DFT results

According to r²SCAN, a neutral vanadium-on-Sc antisite in hexagonal ScV3B8 (scandium vanadium boride) [P6/mmm] (48-atom supercell) has a density of states within about 0.4 eV of the Fermi energy of 0.351 states/eV per atom. According to HISS, Ag substituting for Ir in MnIrPt2 [P4/mmm] (1 in 8) has a density of states within about 0.4 eV of the Fermi energy of 0.473 states/eV per atom, a spin polarisation in the vicinity of the Fermi level of 0.77 %, a total spin magnetic moment of the cell of 1.686 μ_B and a largest local spin magnetic moment μ_spin of 4.448 μ_B. According to r²SCAN, tetragonal Hf2MoGa5 intermetallic [I4/mmm] has a density of states within about 0.4 eV of the Fermi energy of 0.460 states/eV per atom. At the r²SCAN level, W_Mo in monoclinic Nb4MoSi3 (niobium molybdenum silicide) [C2/c] (1 in every 4 substituted) shows a density of states within about 0.4 eV of the Fermi energy of 0.548 states/eV per atom. According to r²SCAN, Zn_As in cubic Ag3AsO4 [P-43n] (1 in every 4 substituted) has a density of states within about 0.4 eV of the Fermi energy of 0.476 states/eV per atom. At the r2SCAN+SOC level, Pd substituting for Au in AuAg2 [Immm] (1 in 9) (remark: doubtful) shows a density of states within about 0.4 eV of the Fermi energy of 0.243 states/eV per atom. According to vdW-DF2, Zr_Ta in trigonal Ti3TaIn2C2 (titanium tantalum indium carbide) [P3m1] (1 in every 4 substituted) has a density of states within about 0.4 eV of the Fermi energy of 0.407 states/eV per atom. At the r2SCAN+rVV10 level, Vac_Al× (12-fold site) in orthorhombic CoAl3 intermetallic [Cmcm] (24-atom supercell) (remark: doubtful: the cells may be in different spin or electronic states, so their differences needn't come from the stated change) shows a density of states within about 0.4 eV of the Fermi energy of 0.329 states/eV per atom. According to MS0, Sn_W in α-W (1 in every 54 substituted) (remark: doubtful) has a density of states within about 0.4 eV of the Fermi energy of 0.518 states/eV per atom. At the GGA-PBEsol level, Cd_Mg (site 1 of 2) in tetragonal Mg4Sc5Ni intermetallic [P4/mmm] (with 12.5% cadmium) shows a density of states within about 0.4 eV of the Fermi energy of 1.006 states/eV per atom. At the HSE06 level, Zr_Nb (site 2 of 2) in hexagonal Ta2Nb3CN4 [P-6m2] (1 in every 12 substituted) shows a density of states within about 0.4 eV of the Fermi energy of 0.305 states/eV per atom. According to HSE03, Te_S in 2H-TaS2 (1 in every 16 substituted) (remark: doubtful: the cells may differ in a second way, such as a distortion that only some of them made, so their differences needn't come from the stated change) has a density of states within about 0.4 eV of the Fermi energy of 0.466 states/eV per atom.